Computed values

Q: What does LDA+U give for a (001) film of Y2Sb (about 8 Å thick)?
A: The vacuum work function is 2.9 eV.

Q: What does GGA-PBEsol give for an AlGa$_4$In(100) slab (C2/m) (10.2 Å film)?
A: The vacuum work function is 4.2 eV.

Task: estimate the vdW-DF3-opt2 result for a PtCsF$_6$(11-20) slab (R-3m) (12.0 Å film).
Answer: vacuum work function 8.0 eV

Task: estimate the vdW-DF3-opt2 result for a thin (001)-oriented layer of molybdenum (about 8 Å thick).
Answer: vacuum work function 4.5 eV

Q: What does rVV10 give for a sheet of TaMoSe4 (Pm) (1 layer)?
A: The vacuum work function is 5.5 eV.

Task: estimate the HSEsol result for the (11-20) surface of Ba2Pt6GeAs (R-3m) (10.0 Å film).
Answer: vacuum work function 4.3 eV

Task: estimate the r2SCAN+rVV10 result for the (11-20) surface of AgCrTe2 (R-3m) (3.9 Å film).
Answer: vacuum work function 5.2 eV

Task: estimate the r2SCAN+D3(BJ) result for a nanosheet of ReWSSe$_3$ (Pmn2$_1$) (1 layer) (remark: doubtful: the cells may differ in a second way, such as a distortion that only some of them made, so their differences needn't come from the stated change).
Answer: vacuum work function 4.4 eV

Task: estimate the r2SCAN+D3(BJ) result for a two-dimensional structure of HfTaS2Se2 (Cm) (1 layer).
Answer: vacuum work function 5.3 eV

Q: What does r²SCAN give for a thin (110)-oriented layer of AlZnIr$_2$ (about 13 Å thick, with Sc for the outermost Ir)?
A: The vacuum work function is 2.7 eV.

Task: estimate the HSE result for a CrMo$_4$Ta$_3$(110) slab (P4/mmm) (8.9 Å film).
Answer: vacuum work function 4.7 eV

Q: What does vdW-DF give for an Al$_4$Co$_2$Ir(0001) slab (R-3m) (6.5 Å film)?
A: The vacuum work function is 4.3 eV.